Simulation summary

Compound; Symmetry; System; Functional; Remark; Substitution energy E_sub [eV]
Ba6Ni5O15; R32; As substituting for Ni (site 2 of 3), 1 in 5; PBEsol; -; -1.99
monoclinic GaIn2PAs2; Pm; Sn dopant on an As site (Sn(As)) (site 4 of 4), sublattice concentration 1/8; vdW-DF2; doubtful: it includes the strain energy of another functional's geometry; 1.15
orthorhombic Ir5La2B4; Fmmm; Ru dopant on an Ir site (Ru(Ir)) (site 2 of 3), sublattice concentration 1/15; OFR2; doubtful: it includes the strain energy of another functional's geometry; 0.02
LiAlMo2O8; P-1; W substituting for Mo (site 1 of 2), 1 in 8; PBEsol; doubtful: the cell isn't fully relaxed; -0.64
tetragonal HfBaN2; P4/nmm; In dopant on a Hf site (In(Hf)), sublattice concentration 1/8; PBEsol; -; 5.76
A15 PdV3; -; Mn dopant on a Pd site (Mn(Pd)), sublattice concentration 1/8; HSE06; -; 1.08
RaPdO2; Cmcm; N substituting for O, 1 in 16; HSE06; -; 3.70
tetragonal MoTaN; P4/nmm; Fe dopant on a Mo site (Fe(Mo)), sublattice concentration 1/8; MACE-MPA-0 (machine-learned potential); -; 0.85
tetragonal AlSr3O4F; I4/mcm; Ge dopant on an Al site (Ge(Al)), sublattice concentration 1/4; PBEsol; doubtful: two programs disagree under PBEsol; 5.06
hexagonal Al5Co2; P63/mmc; Re dopant on a Co site (Re(Co)) (12-fold site), sublattice concentration 1/8; SevenNet-l3i5 (machine-learned potential); -; 0.57
tetragonal ordered ZnSn0.5Ge0.5As2; I-4; Pb dopant on a Sn site (Pb(Sn)), sublattice concentration 1/5; OFR2; doubtful: it includes the strain energy of another functional's geometry; 0.60
rhombohedral AgNCO; R-3; S dopant on an O site (S(O)), sublattice concentration 1/6; LDA; -; 0.87
orthorhombic ZnTe; Pmmn; Ga dopant on a Zn site (Ga(Zn)) (site 1 of 2), sublattice concentration 1/12; MACE-MPA-0+D3(BJ) (machine-learned potential); doubtful: it relaxed to a cell whose proportions differ from the given one's by over 8%; 0.12
Cs2OsCl5Br; I4mm; I substituting for Br, 1 in 4; r2SCAN+D3(BJ)-ATM; -; 0.46
hexagonal ReUB3; P63/mmc; Sc dopant on a U site (Sc(U)), sublattice concentration 1/12; r2SCAN+D3(BJ)+SOC; doubtful: it includes the strain energy of another functional's geometry; 0.36
TiS3; P21/m; Fe substituting for Ti, 1 in 8; HSE06; doubtful: it includes the strain energy of another functional's geometry; 5.09
trigonal ordered In0.625Ga0.375Se; P3m1; Al dopant on an In site (Al(In)) (site 5 of 5), sublattice concentration 1/15; r2SCAN+D4; doubtful: it includes the strain energy of another functional's geometry; -0.46
tetragonal Mo2CaGe2C; P4/mmm; N dopant on a C site (N(C)), sublattice concentration 1/4; PET-OMat-S (machine-learned potential); -; -1.27
monoclinic Au4Pd2Ti; C2/m; Sc dopant on a Ti site (Sc(Ti)), sublattice concentration 1/4; HSE06; -; -1.15
tetragonal AlTi3; I4/mmm; Pb dopant on an Al site (Pb(Al)), sublattice concentration 1/9; r2SCAN+SOC; -; 0.59
hexagonal MnLa4OSe6; P63mc; Sr dopant on a La site (Sr(La)) (site 1 of 2), sublattice concentration 1/8; HSE06; doubtful: it includes the strain energy of another functional's geometry; 2.17
TiPdTe4; P-3m1; Pt substituting for Pd, 1 in 4; PET-OMat-S (machine-learned potential); doubtful: it includes the strain energy of another functional's geometry; -0.33
CaPdAlSi2; I-4m2; As substituting for Si, 1 in 18; PBEsol; -; 0.17
tetragonal Ga2CuTe4; P-42m; Sb dopant on a Te site (Sb(Te)), sublattice concentration 1/16; r2SCAN; -; 0.73
W2Mo2S7Te; Pm; Bi substituting for Mo (next to 5 S and 1 Te), 1 in 4; r2SCAN+D3(BJ); -; 6.22
orthorhombic AgCNS; Pnnm; Hg dopant on an Ag site (Hg(Ag)), sublattice concentration 1/8; BLYP; doubtful: it includes the strain energy of another functional's geometry; 1.28
monoclinic ZrS3; P21/m; Co dopant on a Zr site (Co(Zr)), sublattice concentration 1/8; rVV10; -; 5.60
V; Im-3m; Li substituting for V, 1 in 32; r2SCAN; -; 1.78
D019 Co3W; P63/mmc; Pt dopant on a Co site (Pt(Co)), sublattice concentration 1/18; PBEsol; -; -0.03
orthorhombic ordered Hf1.5Zr1.5Co2Si3; Amm2; Ru dopant on a Co site (Ru(Co)) (site 2 of 2), sublattice concentration 1/12; HSE06; doubtful: it includes the strain energy of another functional's geometry; -0.89
orthorhombic SiSe2; -; Pt dopant on a Si site (Pt(Si)), sublattice concentration 1/12; PBEsol; doubtful: it includes the strain energy of another functional's geometry; 2.20
trigonal Zn4Cd2S3Se3; P3m1; P dopant on a S site (P(S)) (site 1 of 3), sublattice concentration 1/12; AM05; doubtful: it includes the strain energy of another functional's geometry; 1.89